When a Hf$_{Pu}$ center in rocksalt plutonium selenide (1 out of 16) is calculated with r2SCAN, the density of states within about 0.4 eV of the Fermi level is 1.220 states/eV per atom, the spin polarisation near the Fermi level is 80.60 %, the net spin moment of the cell is 85.87 μB and the largest spin moment on one atom is 5.235 μB.

We ran PBEsol on the (100) surface of Y4CSn2 [I4/mmm] (11.8 Å film) and found that its work function is 3.34 eV.

We ran PBEsol on BaSrF2 [R-3m] and found that its formation energy is -2.89 eV per atom.

We ran GW (G0W0 from PBE) on Ag2HgSiS4 [Pmn21] and found that its calculated band gap is 1.40 eV.

When ilmenite-type zinc tin trioxide [#148] is calculated with HSE06 (remark: doubtful: it includes the strain energy of another functional's geometry), the formation energy is -1.60 eV per atom.

When the (001) surface of Mg2IrZn2 [C2/c] (6.6 Å film) is calculated with r²SCAN+SOC (remark: doubtful: it includes the strain energy of another functional's geometry), the surface energy is 1.28 J/m².

We ran PET-OMAD-S (machine-learned potential) on a neutral Sc vacancy (next to 6 S) in Sc4SbS3 [P63/mmc] (48-atom cell, from the pure elements) and found that its formation energy is 1.94 eV.

We ran PBEsol+U on Mg2CoWO6 [R3] and found that its largest spin moment on one atom is 2.654 μB.

When a Sb$_{Se}$ center (next to 3 Sn) in SnPtS$_3$Se [#8] (1 out of 6) is calculated with HSE06+D3(BJ), the calculated widest gap near the Fermi level is 0.722 eV and the calculated gap between filled and empty levels is 0.000 eV.

We ran TASK on Gd substituting for La in LaTaO4 [Cmc21] (1 in 4) and found that its net spin moment of the cell is 7 μB and its largest spin moment on one atom is 6.748 μB.

We ran MS-B86bl on a (110) slab of intermetallic CaLa$_2$Ni$_4$Ga$_2$ [#12] (7.6 Å slab) (remark: doubtful: it includes the strain energy of another functional's geometry) and found that its surface energy is 1.21 J/m².

When PdZn5 [Amm2] is calculated with PBEsol, the density of states within about 0.4 eV of the Fermi level is 0.255 states/eV per atom.

When a (11$\bar{2}$0) slab of intermetallic CoPdNi$_2$ [#160] (5.1 Å slab) is calculated with r2SCAN, the surface energy is 2.04 J/m².

When an As$_{Sn}$ center in intermetallic Y$_5$Sn$_3$ [#193] (1 out of 12) is calculated with HSE06, the substitution energy is -0.82 eV.

We ran rVV10 on a Cl$_{S}$ center (site 4 of 4) in Pt$_5$S$_4$Se$_3$Te$_3$ [#1] (1 out of 8) and found that its substitution energy is -0.13 eV.

When a sheet of germanium(II) iodide [#164] (4 layers thick) is calculated with TASK, the calculated band gap is 2.84 eV.

When a Vac$_{Ca}^{0}$ center in Ca$_2$LuSbO$_6$ [#148] (supercell of 40 atoms) is calculated with PBEsol, the net spin moment of the cell is 2 μB and the largest spin moment on one atom is 0.206 μB.

When Zn substituting for Mo (site 1 of 2) in MoN [P63/mmc] (6.25% Zn) is calculated with HSEsol, the density of states within about 0.4 eV of the Fermi level is 0.266 states/eV per atom.

When a (100) slab of intermetallic LaIrSn$_3$ [#107] (4.8 Å slab) is calculated with PBEsol, the density of states within about 0.2 eV of the Fermi level is 0.837 states/eV per atom.

We ran r2SCAN on a (10$\bar{1}$1) slab of intermetallic Cu$_6$Al [#166] (11.2 Å slab) and found that its surface energy is 1.42 J/m².

When a Te$_{Se}^{0}$ center (site 4 of 6) in Hf$_4$SSe$_6$Te [#8] (supercell of 36 atoms) is calculated with rev-vdW-DF2, the calculated widest gap near the Fermi level is 0.233 eV and the calculated gap between filled and empty levels is 0.233 eV.

When a neutral Cu-on-Pd antisite (13-fold site) in Pd6Cu2Ge [P-62m] (27-atom cell) is calculated with r2SCAN, the mean outward shift of the defect site's first shell of neighbours is -0.026 Å and the largest shift of a host atom is 0.077 Å.

We ran r2SCAN on a Vac$_{Te}^{0}$ center (site 2 of 3) in mercury zinc telluride HgZn$_5$Te$_6$ [#115] (supercell of 24 atoms) and found that its mean outward shift of the defect site's first shell of neighbours is -0.041 Å and its largest shift of a host atom is 1.007 Å.

We ran HSE06 on LuAlH6 [Fm-3m] and found that its volume is 13.3 Å³ per atom.

We ran r2SCAN on the (11-20) surface of Nb4InB2P [P-6m2] (8.2 Å film) and found that its density of states within about 0.2 eV of the Fermi level is 0.441 states/eV per atom.

We ran HSE06 on Sn$_3$GeO$_8$ [#71] and found that its formation energy is -1.70 eV per atom.

We ran PBEsol on a Hg$_{Cd}$ center (site 4 of 4) in Cd$_4$Zn$_4$SSe$_7$ [#6] (1 out of 8) and found that its calculated widest gap near the Fermi level is 0.629 eV and its calculated gap between filled and empty levels is 0.629 eV.

When a Sn$_{Al}$ center in rhombohedral lanthanum aluminium oxide (1 out of 8) is calculated with r2SCAN, the lattice constant a is 5.424 Å, the lattice constant c is 13.24 Å, the mean distance from the doped site to its 6 nearest neighbours is 2.006 Å and the change in volume per atom is 3.115 %.

We ran PBEsol on a sheet of MnNb2S6 and found that its work function is 5.79 eV.

When a Co$_{Cu}$ center in Cu$_2$Al$_2$SSe$_3$ [#5] (Co doping level: 25%) is calculated with PBEsol+DMFT, the largest lasting moment of a d shell in the paramagnet is 1.923 μB and the largest instantaneous moment of a d shell is 1.981 μB.

We ran LAK on SrSO$_2$ [#41] and found that its volume is 16.6 Å³ per atom.

When intermetallic Y$_2$Ag$_2$Mg$_2$Ga [#8] is calculated with r²SCAN+D3(BJ)-ATM+SOC, the volume is 21.6 Å³ per atom.